DFT results

* PtAl3 (150) (space group Cmcm): r2SCAN (remark: perhaps lowered by a distortion) specific surface energy 1.30 J/m²
* Al4GeC4 (010) (space group Pnnm): r2SCAN (remark: may be polar) specific surface energy 1.70 J/m²
* Fe6CoGe (112) (space group P4/mmm): r2SCAN specific surface energy 2.16 J/m²
* YHf2ZrN5 (130) (space group Cmcm): r2SCAN specific surface energy 1.59 J/m²